[r2SCAN] MgNi14Ir (Amm2), Mössbauer signal from 193Ir nuclei: quadrupole splitting (Ir) = 0.68 mm/s, field gradient Vzz (Ir) = 4.01 ×10²¹ V/m², field gradient's asymmetry (Ir) = 0.82